DFT results

compound; theory; remark; log10 of an upper bound on the high-pressure rate constant in s⁻¹ at 200 °C; log10 of an upper bound on the high-pressure rate constant in s⁻¹ at 300 °C; log10 of an upper bound on the high-pressure rate constant in s⁻¹ at 400 °C
gas-phase reaction Si(SH)4 → Si(SH)3 + SH; a collision-limit estimate on PBE0-D3(BJ); not checked against measurements; -20.5; -13.7; -9.0